DFT results

Task: estimate the r2SCAN molecular dynamics result for the recoil ejection of N from the surface of bare TiN(111), ending in Ti (kick along the outward normal to the N atom, which has 6 N-Ti bonds to the surface and lies 1.14 Å below the highest atom, 0.93 nm² cell at 0 K, one trajectory after a recoil of 9.892 eV).
Answer: height gained by the nitrogen atom after 4.73 fs 0.54 Å, height gained by the nitrogen atom after 10.02 fs 1.07 Å, height gained by the nitrogen atom after 14.6 fs 1.52 Å, height gained by the nitrogen atom after 19.8 fs 2.06 Å, height gained by the nitrogen atom after 24.27 fs 2.51 Å and height gained by the nitrogen atom after 30.63 fs 3.04 Å

Q: What does collision-limit rate theory on ωB97M-V//ωB97X-D3(BJ) give for the reaction of Sc(NH2)Cl2 with NH3 to form Sc(NH2)2Cl and HCl in the gas phase (remark: this method missed its lab check on rates; no saddle was found, and the real rate may be far lower; the pair may be trapped as a complex)?
A: The upper bound on log10 k_HPL at 100 °C (k in cm³/molecule/s) is -24.2, the upper bound on log10 k_HPL at 200 °C (k in cm³/molecule/s) is -20.9, the upper bound on log10 k_HPL at 300 °C (k in cm³/molecule/s) is -18.8 and the upper bound on log10 k_HPL at 400 °C (k in cm³/molecule/s) is -17.3.

Task: estimate the RPBE//r2SCAN+rVV10 result for the reaction O-H* + SiH2(NEt2)2 → O-SiH2(NEt2)* + HNEt2 (first ligand exchange) on monoclinic HfO2(-111), hydroxylated with 2.3 nm⁻² terminal OH, 2.3 nm⁻² bridging OH and 2.3 nm⁻² H2O (1.31 nm² cell) (remark: r2SCAN+rVV10 missed its lab check on barriers; a lower path may exist; other bonds change too).
Answer: ΔE‡ (from the adsorbed state) 1.52 eV, saddle-point energy relative to the separated reactants 2.09 eV, ΔE‡_rev, largest rise from a minimum to a saddle 1.65 eV and overall energy barrier including desorption (largest rise from any state to a later one) 2.09 eV

Task: estimate the DFT-PBEsol result for a Mo_Al center in AlN (aluminium nitride) (charge -1, 4 unpaired electrons) (remark: rough, as an atom is too loosely held to be harmonic; rough, as its distortion may be an artifact of one k-point).
Answer: k_stretch(Mo–N) for the nearest N 9.3 eV/Å², Mo–N stretching force constant for the 2nd nearest N atom 7.7 eV/Å², k_stretch(Mo–N) for the 3rd nearest N 10.5 eV/Å² and Mo–N stretching force constant for the 4th nearest N atom 5.7 eV/Å²

Q: What does r2SCAN+rVV10 give for a V_O–2H complex near the a-Al2O3/monolayer MoS2 interface (1.5 Å into the amorphous Al2O3 from interface 1) (remark: one site in one model; the passivant doesn't stay bonded at the defect; includes a wider rearrangement of the stack; an unsure charge correction; the same calculation in HSE06 missed its lab check)?
A: The defect level (+4/+2) above the valence band edge of monolayer MoS2 is 1.37 eV.

Q: What does DFT (r2SCAN) give for a Zn atom (neighbours O at 1.97, 1.99 and 2.01 Å; H at 1.70 Å; nearest metal Zn at 2.60 Å; 1.7 Å from the defect) at an O vacancy with one H 4.8 Å away (charge -1; as H on metal; the missing O was bonded to 1 In and 2 Zn; the metals nearest to the vacant site are In at 1.4 Å, Zn at 2.0 Å, Zn at 2.5 Å, Zn at 3.1 Å and Zn at 3.3 Å) in amorphous mixed oxide of indium, gallium and zinc in the atomic proportions 1:1:2 (remark: such values missed their lab check; a learned potential made the glass; metals trap two of the electrons, and in HSE06 such forms are almost never as stable as charge +1)?
A: The ⁶⁷Zn quadrupolar coupling constant C_Q is -20.8 MHz and the asymmetry parameter of the nuclear quadrupole interaction is 0.59.

Task: estimate the r2SCAN with semicore states result for a Zn atom (bonded to 4 O at 1.96 to 2.05 Å) in amorphous mixed oxide of indium, gallium and zinc in the atomic proportions 3:2:1 (defect-free, quenched sample 6) (remark: such values missed their lab check; a learned potential made the glass).
Answer: ⁶⁷Zn quadrupolar coupling constant C_Q 14.9 MHz

Q: What does DFT (r2SCAN) give for an In atom (bonded to 6 O; 3.59 Å from the defect) at an O vacancy holding one H (charge -1; as H on metal; the missing O was bonded to 3 In and 1 Ga; nearest metals In at 2.1 Å, In at 2.2 Å, Ga at 2.5 Å, In at 2.7 Å and In at 3.6 Å) in amorphous indium gallium oxide with an atomic In:Ga ratio of 3:1 (remark: such values missed their lab check, which had only other elements; a learned potential made the glass; it may ionize in a larger cell; metals trap two of the electrons, and in HSE06 such forms are almost never as stable as charge +1)?
A: The ¹¹⁵In C_Q is 185 MHz and the asymmetry parameter of the nuclear quadrupole interaction is 0.84.

Q: What does DD-PBE0 on HSE06 geometries give for the (N_P–P_In) defect complex in InP (indium monophosphide) (charge +1, spin 1/2, about C3v symmetry, nucleus: In with 4 P at 2.55 to 2.56 Å, 4.43 Å from the atom with the most spin, mean of 3 alike) (remark: this charge is never the stable one; the isotropic part lacks core polarization)?
A: The indium-115 isotropic HFC constant is -8.24 MHz and the anisotropic ¹¹⁵In hyperfine interaction constant b (A∥ = a + 2b) is -0.27 MHz.

Task: estimate the HISS result for a Ni_Y center in C-type yttrium sesquioxide (on the Y site with 6 O neighbours at a mean 2.28 Å, net spin 0 μB at charge +1 and 1 μB at charge 0).
Answer: mass-weighted atomic displacement between the relaxed +1 and 0 charge states 2.99 amu^½ Å and peak atomic displacement for the +1/0 charge-state pair 0.40 Å

Task: estimate the DD-PBE0 on r2SCAN geometries result for an extra Ga atom in hydrogenated amorphous silicon carbonitride (SiCN:H) with 21% H (mean over cells' lowest sites) (remark: not checked against measurements; the glass is a bond-switching model; the guest binds to a flaw of the glass in some cells).
Answer: (+3/+1) level relative to the valence band maximum 0.69 eV and (+1/0) level relative to the valence band maximum 3.27 eV

Task: estimate the r2SCAN+rVV10 result for a neutral P atom on N's site in InN(0001)-(2×2)-In_ad, clean surface (1.30 nm² cell) (remark: includes a rearrangement of the surface).
Answer: ⟨d(P–host)⟩, layer 4 2.58 Å

Task: estimate the hybrid DFT (HSE06) result for Cl on C's site next to vanadium (V, which isn't a vacancy) on Si's site in 4H-SiC (P63mc) (4H polytype, charge +3, spin 1/2, on the quasi-cubic site of C and the quasi-cubic site of Si, about Cs symmetry, nucleus: Cl with 3 Si at 2.30 to 2.31 Å and 1 V at 2.47 Å, part of the defect, 2.47 Å from the atom with the most spin).
Answer: C_Q(³⁵Cl) 2.98 MHz, nuclear quadrupole coupling asymmetry η 0.38, net unpaired spin inside the atomic Voronoi polyhedron 0.004 electrons, spin-up minus spin-down s occupation in the atom's PAW sphere -0.001 electrons, integrated p spin density inside the atomic PAW sphere -0.004 electrons and d-orbital spin population in the atom's PAW sphere 0.002 electrons

Task: estimate the r2SCAN+rVV10 result for Mg/Ta co-substituted GaN in the layered hexagonal phase, kept flat, with cation-site fractions of 4.17% and 2.08%, respectively (stress-free, one quasi-random Ga45Mg2TaN48 cell).
Answer: effective coordination number of gallium 3.5, d_mean(Ga), bond length 1.942 Å, effective coordination number of magnesium 4.0, d_mean(Mg), bond length 2.064 Å, effective coordination number of tantalum 4.2 and d_mean(Ta), bond length 1.981 Å

Q: What does r2SCAN+rVV10 give for bare SrO-terminated tetragonal SrTiO3(001) after adsorption of 2.5 HBr per nm² (1.21 nm² cell)?
A: The mean Bader charge before modification of surface Sr bonded to 1 Br of the added atoms is 1.61 e, the post-modification mean Bader charge of surface Sr bound to 1 added Br is 1.62 e, the pre-modification average Sr–O back-bond distance (bonds that remain unbroken) at surface Sr sites that bind 1 added Br is 2.674 Å and the final mean length of surviving Sr–O back bonds at surface Sr coordinated by 1 added Br is 2.695 Å.

Q: What does BEEF-vdW on rev-vdW-DF2 geometries give for an ordered monolayer of the phosphonic acid C6H7O3P (R-PO(OH)2 → RPO3H* + H*, R = phenyl, H* on a surface anion) on clean RuO2(110) surface (2.55 molecules per nm², 1 per cell) (remark: not checked against measurements; r2SCAN+rVV10's magnetism here may be an artefact; without spin, though the layer may be magnetic)?
A: The average reaction energy per adsorbate (uncoated surface and gas as reference, negative = favourable) is -3.14 eV.